DFT results

With r2SCAN-D4//PBE0-D3(BJ), we obtain for the gas-phase reaction CH3CH2CH2N(CH3)CH3 → CH3CH2CH2 + N(CH3)2 (remark: not checked against measurements) a molar reaction enthalpy at 298 K of 285.2 kJ/mol. Calculations on the intermediate in the aqueous cleavage of the Si-Si bond of SiHF2-SiH3 (a cluster model of silicon) by HF (3 further explicit waters, etchant at 1 mol/L, associative path; at this point: adduct) with B3LYP-D4/C-PCM yield a Si(central)–Si(leaving) bond length of 2.352 Å. Calculations on the reaction BCl3(g) + H* → BCl2* + HCl(g) (exchange with a surface group; the two bonds swap partners) at a surface Ge atom next to Ge on hydrogen-terminated Si(001)-2×1 surface (2.36 nm² cell) with ωB97M-V//r2SCAN+rVV10 (remark: not checked against measurements) yield an adsorption energy before reaction, E(adsorbed) − E(separated) of -0.32 eV, a reaction energy after desorption of the gaseous product, relative to the separated reactants of 0.48 eV, a pre-desorption reaction energy, from separated reactants to adsorbed products of 0.31 eV and an E<sub>des</sub> (product) of 0.18 eV. Calculations on a Zn atom (bonded to 4 O; 3.92 Å from the defect) at interstitial H (charge -1; as H on metal; nearest metals Ga at 1.5 Å, Zn at 2.2 Å, Zn at 2.3 Å, Zn at 2.9 Å and Zn at 3.4 Å) in amorphous gallium-zinc oxide (1:2 Ga:Zn) with r²SCAN (remark: not checked against measurements; a learned potential made the glass; usually not the lowest form at this charge; without the cell's charged background, about 0.2 eV higher per unit of positive charge; with the core hole its sign may differ) yield an initial-state Zn 1s core-level shift (CLS) from the mean Zn binding energy in the defect-free film of -0.68 eV and an initial-state contribution to the Zn 1s binding energy shift, referenced to the same atom with no defect present of -0.36 eV. Calculations on the complex of MoOF<sub>3</sub> with SiCl<sub>3</sub>F produced in the gas-phase abstraction reaction between MoOF<sub>4</sub> and SiCl<sub>3</sub> (doublet) with ωB97X-D3(BJ) yield a Mo–F separation for the bond that undergoes scission in the reaction of 2.32 Å, a Mayer bond order (MBO) of the Mo–F bond cleaved during the reaction of 0.15, a d(Si–F) for the bond formed by the reaction of 1.63 Å and a Mayer bond order of the Si–F bond formed in the reaction of 0.93. Calculations on an O atom (neighbours Ga at 1.83 Å (which has 4 O), In at 2.09 Å (5 O), In at 2.19 Å (5 O)) in a-InGaZnO<sub>4</sub> at a low density of 5.24 g/cm³ (defect-free, quenched sample 4, 1 eV broadening, energy scale calibrated to ZnO's measured peak) with LAK with a full core hole on r2SCAN geometries (remark: such values missed their lab check; a learned potential made the glass) yield an onset energy of the oxygen K-edge NEXAFS spectrum at the 0.25 Mb level of 531.58 eV, a normalized first moment of the O K-edge XAS spectrum over 528–548 eV of 538.58 eV, an energy of the 1st of 4 peaks in the oxygen K-edge X-ray absorption spectrum of 533.0 eV, an O K-edge XAS peak position (peak 2 of 4) of 536.6 eV, an O K-edge absorption peak energy (3rd of 4 peaks) of 539.7 eV and a photon energy of the 4th of 4 absorption maxima at the oxygen K edge of 543.5 eV. With RPBE + dilute-defect thermodynamics, we obtain for antisite silicon on the ruthenium sublattice in Ru<sub>2</sub>Si (Pnma) (site of multiplicity 4 and symmetry .m., lowest such form found) (remark: not checked against measurements) an E<sub>f</sub>^eff (300 °C, stoichiometric) of 1.00 eV, an E<sub>f</sub>^eff (300 °C, 0.2 at.% excess Ru) of 2.00 eV and an E<sub>f</sub>^eff (300 °C, 0.2 at.% excess Si) of -0.01 eV. Calculations on polar orthorhombic (Pca21) HfO<sub>2</sub> with Gd on 12.5% of the cation sites and Nb on 12.5% of the cation sites (stress-free, one quasi-random Hf24Gd4Nb4O64 cell) with HSE (remark: not checked against measurements; 4f levels left out) yield a computed VBM–CBM gap (counting any defect levels) of 4.7 eV. Calculations on a neutral P atom interacting with a neutral Cs atom in vacuum (lowest electronic state found, relative to the separate atoms) with scalar-relativistic PBE0 (remark: not checked against measurements) yield an interaction energy ΔE<sub>int</sub> at 1.2 Å of 77.00 eV, an interaction energy ΔE<sub>int</sub> at 1.3 Å of 52.34 eV, an interaction energy ΔE<sub>int</sub> at 1.4 Å of 35.06 eV, an interaction energy ΔE<sub>int</sub> at 1.5 Å of 23.19 eV, an interaction energy ΔE<sub>int</sub> at 1.6 Å of 15.16 eV and an interaction energy ΔE<sub>int</sub> at 1.8 Å of 6.209 eV. With r²SCAN, we obtain for ScPdZn (Cmcm) (r2SCAN structure, axes a < c < b) a v<sub>F</sub> (Fermi-surface average) of 5.97 ×10⁵ m/s. With GGA-PBEsol, we obtain for AlN in the B4 (wurtzite) structure (stress-free, single domain) an elastic constant C<sub>11</sub> of 378 GPa, an elastic constant C<sub>12</sub> of 136 GPa, an elastic constant C<sub>13</sub> of 107 GPa, an elastic constant C<sub>33</sub> of 354 GPa and an elastic constant C<sub>44</sub> of 111 GPa. With HISS + transition-state theory with a kT/h prefactor, we obtain for a threefold-coordinated Si atom with one dangling bond and three Si neighbours, near the interface between HfO<sub>2</sub> and Si(001) (0.6 Å into the Si from interface 1, the upper (001) face of Si against HfO2, total charge +1, reaction: among the atoms of Si-H + H on an anion, a step that breaks Si-H and O-H and forms Si-H and O-H) (remark: one path at one site in one model; a more direct path may be much lower; the reactants have a lower arrangement; the same calculation in HSE06 missed its lab check) a log10 of the ZPE-corrected forward rate constant in s⁻¹ at 125 °C of -4.7 and a log10 of the ZPE-corrected forward rate constant in s⁻¹ at 400 °C of 2.8. Calculations on a Cl atom (bonded to Mo; one of 2 alike) of intact adsorbed MoOCl4 on hydroxylated monoclinic HfO2(-111), with 2.3 terminal OH and 2.3 bridging OH per nm² (coverage 0.76 per nm²) with r2SCAN ΔSCF on r2SCAN+rVV10 geometries (remark: not checked against measurements; partly dissociated, with a bond stretched by over 18%; a bond of the surface opens; less sure, as electrons probably drifted into a level that the hole pulls down) yield a Cl 2p3/2 binding energy shift relative to Cl bonded to Mo in gas-phase MoOCl<sub>4</sub> of -2.20 eV and a screening term in ΔE<sub>B</sub>(Cl 2p3/2) relative to Mo-bound Cl in MoOCl<sub>4</sub>(g) of -1.16 eV. Calculations on Fe on Si's site in diamond cubic Si (Fd-3m) (charge -1, spin 5/2, about Td symmetry, nucleus: Si with 4 Si at 2.34 to 2.36 Å, 3.86 Å from the atom with the most spin, mean of 12 alike) with HSE yield a spin-up minus spin-down electron count in the atom's Voronoi cell of 0.027 electrons, a site-projected net spin of s character (PAW sphere) of 0.002 electrons, a p contribution to the site's PAW-sphere spin magnetisation of 0.007 electrons and an integrated d spin density inside the atomic PAW sphere of 0.002 electrons. Calculations on Ga on Cu's site at the coherent twin boundary on (111) in Cu (Fm-3m) with RPBE on r2SCAN geometries (remark: not checked against measurements) yield a ΔE<sub>seg</sub> (site adjacent to the fault plane, nearest position, negative = segregation favored) of -0.035 eV. With optB88-vdW//r2SCAN+rVV10, we obtain for the reaction HfCp(NMe2)3 → Hf(C5H5)(NMe2)2* + NMe2* (HfCp(NMe2)3 = (cyclopentadienyl)tris(dimethylamido)hafnium) at a full inhibitor layer of ethanol (bound by EtOH → C2H5O* + ½ H2; 6.7 per nm²), less one molecule per cell, on clean W(110) (1.48 nm² cell) (remark: not checked against measurements; a product has no bond to the surface, and might desorb; the reference layer relaxed to a lower form) a final-state energy with products adsorbed, relative to reactants at infinite separation of 1.27 eV. Calculations on the gas-phase ion-pair formation e⁻ + Si(nPr) → Si⁻ + nPr⁺ (rearranged) + e⁻ with r2SCAN-D4//ωB97X-D3(BJ) (remark: not checked against measurements) yield a thermodynamic energy threshold E<sub>thr</sub> at 0 K of 8.38 eV. With B2GP-PLYP-D3(BJ)//ωB97X-D3(BJ), we obtain for the reaction GaClBr(g) + e⁻ → GaCl⁺(g) + Br(g) + 2e⁻ (remark: not checked against measurements) a thermodynamic energy threshold E<sub>thr</sub> at 0 K of 11.35 eV. Calculations on single Mn atom on freestanding 1H-TaS<sub>2</sub> monolayer with an S divacancy formed by removing the top and bottom S atoms of one column with RPBE on rev-vdW-DF2 geometries (remark: not checked against measurements; assumes that the spin changes freely) yield a barrier to cross the sheet from its landing position of 2.14 eV. Calculations on an In atom (bonded to 6 O at 2.10 to 2.24 Å) in amorphous indium-gallium oxide (3:1 In:Ga) (defect-free, quenched sample 3) with HSE06 on r2SCAN geometries (remark: such values missed their lab check, which had only other elements; a learned potential made the glass; the sign means little, as η is near 1) yield a ¹¹⁵In nuclear quadrupole coupling constant (C_Q) of 128 MHz. With r2SCAN+rVV10, we obtain for the 180° domain wall on the (21-30) plane in wurtzite SiC (an IDB* with a kink every 2½ cells, whose step moves those kinks, at -4% biaxial strain across the polar axis) a mean bond distance around Si atoms in the domain interior of 1.840 Å, a d<sub>mean</sub>(Si) at the domain wall of 1.827 Å and a d<sub>mean</sub>(Si) at the domain-wall-motion transition state of 1.823 Å. With r2SCAN+rVV10, we obtain for bare Rh(111) (remark: the clean slab may have lower forms) an electron work function of 5.2 eV. Calculations on an In atom (bonded to 7 O; to 5 O without the defect; 3.96 Å from the defect) at an O vacancy holding two H (charge 0; as two H on metals; the missing O was bonded to 3 In and 1 Zn; nearest metals In at 2.1 Å, In at 2.2 Å, Zn at 2.3 Å, In at 3.1 Å and In at 3.2 Å) in amorphous oxide with a metal composition of In:Ga:Zn = 10:1:1 with r²SCAN (remark: not checked against measurements; a learned potential made the glass; with the core hole its sign may differ) yield an initial-state In 1s core-level shift (CLS) from the mean In binding energy in the defect-free film of -0.14 eV and an initial-state contribution to the In 1s binding energy shift, referenced to the same atom with no defect present of -0.44 eV. With r2SCAN+rVV10, we obtain for the intermediate structure of antiparallel bilayer ZrSe<sub>2</sub> halfway between its AbC-AcB and AbC-BaC states (under a vertical pressure of 8 GPa, sites lettered from the bottom, anions in capitals) (remark: not checked against measurements) an energy (enthalpy) with respect to AbC AcB stacking of 60.40 meV per unit cell and a vdW gap d<sub>vdW</sub> (atomic plane to atomic plane) of 2.668 Å. Calculations on the gas-phase dissociation AlHBr⁻ → AlBr + H⁻ with ωB97M-V//ωB97X-D3(BJ) (remark: not checked against measurements) yield an E<sub>diss</sub> at 0 K of 2.36 eV. Calculations on Cu(acac)2 adsorbed on Al-terminated θ-CuAl2(001) precovered with 10.9 O per nm² (1.83 nm² cell, acac: acetylacetonate) with r2SCAN+rVV10//rev-vdW-DF2 (remark: the same calculation in rev-vdW-DF2 missed its lab check on clean surfaces; the surface itself rearranges; the layer rearranges into a lower form than its reference; an adsorbed state may be short-lived; it may split as it lands; a bond is so stretched that an adsorbate may be little more than its pieces; it binds differently on the clean surface) yield an adsorption energy difference from the bare surface (positive if weaker) of -0.10 eV. With ωB97M-V//ωB97X-D3(BJ), we obtain for gaseous AlH(vinyl) (name: hydrido(vinyl)aluminium) (remark: not checked against measurements) an IP_vert of 7.31 eV, an AIE of 6.50 eV, a VEA of 0.69 eV, an adiabatic EA of 1.13 eV and a first VDE of the corresponding monoanion of 1.42 eV. With ωB97X-D3(BJ), we obtain for gaseous c-C4H3F5 (name: 1,1,2,2,3-pentafluorocyclobutane) a zero-point energy of 1.970 eV. Calculations on the gas-phase dissociative ionization e⁻ + BEtCl2 → BCl2⁺ + C2H5 + 2 e⁻ with CCSD(T)//ωB97X-D3(BJ) (remark: not checked against measurements) yield a thermodynamic energy threshold E<sub>thr</sub> at 0 K of 11.72 eV. With PBEsol + Boltzmann transport with electron-phonon scattering, we obtain for LaPd (Cmcm) (axes a < c < b) (remark: the same calculation in r2SCAN missed its lab check on Hall coefficients for a constant mean free path) a low-field ordinary Hall constant at 295 K for a field applied along the a direction (positive if hole-like) of -1.49 ×10⁻¹⁰ m³/C, an initial slope dρ_H/dB of the ordinary Hall resistivity for B ∥ b at 295 K (negative if electron-like) of 1.38 ×10⁻¹⁰ m³/C, a low-field ordinary Hall coefficient R<sub>H</sub> at 295 K for B ∥ c of -0.538 ×10⁻¹⁰ m³/C, a directionally averaged low-field Hall coefficient R<sub>0</sub> at T = 295 K of -0.214 ×10⁻¹⁰ m³/C and a 295 K Hall mobility calculated from directional means (phonon scattering only) of 1.1 cm² V⁻¹ s⁻¹. With r2SCAN+rVV10, we obtain for the removal of one surface atom as AlCl3(g) on clean NiAl(110) surface after uptake of 13.0 Cl atoms/nm² (0.92 nm² cell) (remark: not checked against measurements; a rebuilt layer, which a real surface needn't reach; an upper bound; r2SCAN+rVV10's magnetism here may be an artefact) an E<sub>removal</sub> (easiest site found, any ligands from the surface) of 1.28 eV. With TASK on r2SCAN geometries, we obtain for 1.5×10²¹ cm⁻³ Ga-doped Si<sub>3</sub>Ge (P-4m2 host, Ge-site dopant fraction 12.5%) (ordered alloy, periodic array of neutral dopants, at the undoped r2SCAN lattice, no spin-orbit coupling) (remark: the same calculation in HSE06 missed its lab check) a computed host band gap change from the same number of free holes alone (jellium countercharge, no dopant atoms) of 0.034 eV, a m*<sub>h</sub>,opt of the undoped host at matched carrier density with jellium compensation of 0.345 mₑ and an unscreened plasma energy of the undoped host at the same hole concentration with a jellium background of 2.45 eV.